First-principles data

| crystal | symmetry | case | theory | remark | result |
|---|---|---|---|---|---|
| an O vacancy near the interface of amorphous La2O3 on amorphous HfO2 | - | 0.5 Å into the amorphous La2O3 from interface 1, at a site bonded to 1 Hf + 3 La | HSE06 | one site in one model | net magnetic moment (spin only) in charge state +2 0.00 μ_B; closest La–La distance across the vacancy at charge +2 3.45 angstrom |
| amorphous InGaZnO_x (In/Ga/Zn molar ratio 5/1/6) | - | H atom (neighbours In at 1.88 Å (which has 4 O), In at 2.01 Å (5 O), In at 2.15 Å (5 O); nearest O at 2.45 and 2.54 Å) at an O vacancy with one H 3.5 Å away (charge 0; as H on metal; the missing O was bonded to 3 In; the metals nearest to the vacant site are In at 2.0 Å, In at 2.3 Å, In at 2.5 Å, In at 2.8 Å and Zn at 3.4 Å) | r²SCAN | not checked against measurements; a learned potential made the glass; it may ionize in a larger cell; this form is never the stable one in HSE06 | ¹H Fermi contact hyperfine coupling 22.6 MHz; smallest-magnitude principal value of the ¹H hyperfine tensor 21.5 MHz; ¹H hyperfine coupling tensor principal component (intermediate in magnitude) 21.8 MHz; ¹H A-tensor principal value (largest by absolute value) 24.4 MHz |
| hydroxylated m-ZrO₂(1̄11) slab with 4.5 bridge-bonded OH per nm² of surface | - | surface Zr atom (bonded to 6 O; 1.9 Å below the adsorbate-free surface's top heavy atom) beside reacted Ta(NMe2)5 (turned into C10H31N5Ta (with H from the slab, on O)), surface coverage 0.75 nm⁻² | HSE06 ΔSCF on r2SCAN+rVV10 geometries | its lab check passed, but had no case like this; its calibration, in a metal, may not carry over; other products may be lower; less sure for a transition metal in a compound | Zr 3d5/2 core ionization energy (relative to the vacuum level of the surface with no adsorbate, calibrated using one experimental peak) 186.16 eV |
| wurtzite gallium nitride | P6₃mc, #186 | (Be_Ga–V_N) defect complex, 0 charge state, C_3v configuration | r²SCAN | - | average Be–N bond length over 3 bonds to the defect Be 1.708 angstrom; total spin moment m_spin 0 μ_B |
| prereaction complex for the ligand exchange CoCl₂(g) + SiH₂I₂(g) → CoClI(g) + SiH₂ClI(g) | - | quartet state | ωB97M-V//ωB97X-D3(BJ) | not checked against measurements | enthalpy change from the free reactants at 298 K -48.3 kJ/mol |
| gaseous BCl2(hfac) | - | name: dichloro(hexafluoroacetylacetonato)borane | ωB97X-D3(BJ) | - | E_ZPE 2.076 eV |
| Zr₂Al₂O₇ glass | - | reaction Zr-O + HCl → Zr-Cl + H-O of one molecule with one Zr-O bond, attack at the Zr of one ZrO8 unit, on a typical 2.17 Å bond whose leaving O is linked to 1 Al and 2 Zr at 97° and 112° to it | PBE0-D3(BJ) on r2SCAN+rVV10 geometries | the same calculation in r2SCAN+rVV10 missed its lab check on reaction energies; a learned potential made the glass; other bonds change too; the search is unsure in glasses with a metal; the molecule splits at another bond first; the attacked bond doesn't fully break | energy of reaction from the separated gas molecule and glass, negative when energetically favored 2.02 eV |
| MnCl2(10-14) | - | reaction Mn* + CNCH3(g) → Mn(CNCH3)* at a top Mn atom (originally bonded to 5 Cl), 1.58 nm² cell | rev-vdW-DF2//r2SCAN+rVV10 | not checked against measurements | ligand uptake energy (negative = exothermic) -0.90 eV |
| α-cristobalite SiO₂(101) with a single-silanol surface concentration of 4.9 × 10¹⁴ cm⁻² | - | reaction O-Si(SiCl3)Cl2* + H2 → O-SiH(SiCl3)Cl* + HCl (co-reactant's ligand exchange; following O-H* + Si2Cl6 → O-Si(SiCl3)Cl2* + HCl; the grafted Si is bonded to one O of the surface; SiCl3 = trichlorosilyl), 1.63 nm² supercell | transition-state theory on rev-vdW-DF2//r2SCAN+rVV10 | r2SCAN+rVV10 missed its lab check on barriers | log10 of the reaction rate per free site (s⁻¹) from the gas phase at 1 Torr and 100 °C -21.9; log10 of the reaction rate per free site (s⁻¹) from the gas phase at 1 Torr and 200 °C -16.4; log10 of the reaction rate per free site (s⁻¹) from the gas phase at 1 Torr and 300 °C -12.9; log10 of the reaction rate per free site (s⁻¹) from the gas phase at 1 Torr and 400 °C -10.4 |
| polar orthorhombic (Pca21) HfO2 with Nd on 6.25% of the cation sites and compensating vacancies on 1.56% of the O sites | - | (111) film at +2% biaxial strain, one quasi-random Hf30Nd2O63 cell, lowest unconstrained path found for polarization reversal in 32 formula units | LDA | not checked against measurements | transition-state energy for polarization switching, relative to the initial polar state 39.0 meV per formula unit |
| Re_6 cluster adsorbed on a freestanding MoS₂ monolayer with a top-side S vacancy concentration of 1/16 | - | best structure from the search, no reaction with the substrate | rev-vdW-DF2 | the same calculation in r2SCAN+rVV10 missed its lab check; each separated part has a vacancy of its own | energy released per atom when isolated adatoms aggregate into the cluster (positive if exothermic) 1.02 eV |
| amorphous In-Ga-Zn oxide (In:Ga:Zn = 1:3:6) | - | O atom (bonded to 2 Ga and 1 Zn; 3.66 Å from the defect) at an O vacancy (charge 0; the missing O was bonded to 1 Ga and 3 Zn; nearest metals Ga at 1.4 Å, Zn at 1.7 Å, Zn at 1.8 Å, Zn at 2.5 Å and Zn at 3.5 Å) | HSE06 on r2SCAN geometries | such values missed their lab check; a learned potential made the glass | C_Q (e²qQ/h) of ¹⁷O 6.10 MHz |